{"compound": "Y2CoSi2", "space_group": "#12", "method": "SevenNet-0 (machine-learned potential)", "volume [A^3/atom]": 18.9}
{"compound": "WTaAs3", "space_group": "#12", "method": "PET-MAD-S 1.6 (machine-learned potential)", "volume [A^3/atom]": 18.3}